{"compound": "hydroxylated α-cristobalite SiO2(101) (single silanols, 4.9 OH/nm²)", "system": "Hf atom (in C6H19AlHfN3O2; bonded to O and 3 N) of the adsorbed product of the step Al-O-H* + Hf(NMe2)4 → Al-O-Hf(NMe2)3* + HNMe2 (earlier: AlMe3 monomer binds at O-H and loses Me as CH4, then H2O replaces the grafted group's Me with OH, releasing CH4 (twice)), surface coverage 0.61 nm⁻²", "method": "HSE06 ΔSCF on r2SCAN+rVV10 geometries", "remark": "its lab check passed, but had no case like this; its calibration, in a metal, may not carry over; the product may have lower forms; less sure for a transition metal in a compound", "core-level Hf 4f7/2 binding energy (from the vacuum level of the adsorbate-free surface, calibrated to one measured line) [eV]": 20.82}
{"compound": "amorphous InGaZnO4", "system": "Ga atom (neighbours O at 1.84, 1.87 and 1.89 Å; H at 1.60 Å; nearest metal Zn at 2.72 Å; 1.6 Å from the defect) at interstitial H (charge -1; as H on metal; nearest metals Ga at 1.6 Å, Zn at 1.8 Å, Zn at 2.9 Å, Ga at 3.1 Å and Zn at 3.5 Å)", "method": "HSE06 on r2SCAN geometries", "remark": "such values missed their lab check; a learned potential made the glass; usually not the lowest form at this charge; includes a lasting rearrangement of the glass", "quadrupole coupling C_Q of ⁷¹Ga [MHz]": 13.6, "field-gradient asymmetry η": 0.67}
{"compound": "bare Ru(0001)", "system": "(cyclopentadienyl)tris(dimethylamido)hafnium adsorbed on a full inhibitor layer of thiophene (bound by thiophene → C4H4S*; 2.5 per nm²), less one molecule per cell,, 1.57 nm² cell, gas at 10 Pa", "method": "transition-state theory on optB88-vdW//r2SCAN+rVV10", "remark": "not checked against measurements; with estimated vibrations", "log10 of the equilibrium fractional coverage by the intact molecule, ignoring reactions (250 °C)": -7.0}
{"compound": "the reaction Al(CH3)I2* → Al(CH3)I* + I* on Mo(111)", "method": "harmonic transition-state theory on r2SCAN+rVV10//rev-vdW-DF2", "remark": "the same calculation in rev-vdW-DF2 missed its lab check on barriers", "log10 of the forward rate constant in s⁻¹ (200 °C)": 11.2, "log10 of the forward rate constant in s⁻¹ (300 °C)": 11.4, "log10 of the forward rate constant in s⁻¹ (400 °C)": 11.5, "log10 of the backward rate constant in s⁻¹ (300 °C, per site at unit coverages)": 5.5, "log10 of the reaction probability per collision from the gas (300 °C)": 0.0}
{"compound": "amorphous HfO2 with 6.7×10¹⁴ OH/cm²", "system": "reaction [C2H5S]* + HfCl4 → Cl* + [C2H5S]HfCl3 at a full inhibitor layer of ethanethiol (bound by EtSH + OH* → C2H5S* + H2O; 3.3 per nm²), less one molecule per cell,, 10 Pa gas pressure, 1.19 nm² cell", "method": "transition-state theory on ωB97M-V//r2SCAN+rVV10", "remark": "not checked against measurements; from a constrained structure, not a true saddle; in the adsorbed product the ligand only bridges to the surface; one patch of a glass that a learned potential made; the true top may be higher; with estimated vibrations", "log10 of the reverse rate constant in s⁻¹ (250 °C)": 7.5}
{"compound": "H-covered Si(001)-2×1, strained by +3.0% in its plane", "system": "reaction Si3H8(g) + H* → SiH3* + Si2H6(g) (exchange with a surface group; the molecule's Si atom gives one of its own H atoms to the leaving group, and takes the surface's) at a surface Si atom, 2.51 nm² cell", "method": "r2SCAN+rVV10", "zero-point correction to the activation barrier (from the adsorbed state) [eV]": -0.04, "zero-point correction to the transition-state energy (relative to the separated reactants) [eV]": -0.01, "zero-point correction to the adsorption energy before reaction [eV]": 0.03, "zero-point correction to the reaction energy (from the separated reactants to the separated products) [eV]": 0.00}
{"compound": "hydroxylated α-Al2O3(0001), with 15.3 bridging OH per nm²", "system": "Ti atom (in Cl2Ti; bonded to 2 Cl, and to 3 O of the surface) of the adsorbed product of the step O-H* + O-TiCl3* → (O)2TiCl2* + HCl (earlier: TiCl4 binds at O-H and loses Cl as HCl), coverage 0.73 per nm²", "method": "PBEsol ΔSCF on r2SCAN+rVV10 geometries", "remark": "its lab check passed, but had no case like this; its calibration, in a metal, may not carry over; the product may have lower forms; less sure, as electrons probably drifted into a level that the hole pulls down; less sure for a transition metal in a compound", "core-level Ti 2p3/2 binding energy (from the vacuum level of the adsorbate-free surface, calibrated to one measured line) [eV]": 461.12}